crystal; case; theory; remark; log10(reaction probability per collision from the gas) at 300 °C, site blocking by the layer ignored
surface reaction CH3OH(ads) → CH3O(ads) + H(ads) on Ru(0001) precovered with 1.3 ethylcyclopentadienyl groups per nm²; 1.59 nm² surface supercell; harmonic transition-state theory on optB88-vdW//rev-vdW-DF2; "the same calculation in rev-vdW-DF2 missed its lab check on clean surfaces' barriers; any barrier to entering the layer is left out"; -1.3
cleavage of CO2* into CO* and O* on Mo(110) with 10.7 CO per nm² preadsorbed; 1.12 nm² surface supercell; harmonic transition-state theory on optB88-vdW//rev-vdW-DF2; "the same calculation in rev-vdW-DF2 missed its lab check on clean surfaces' barriers; any barrier to entering the layer is left out; the saddle is mainly another motion than the bond's breaking"; -6.6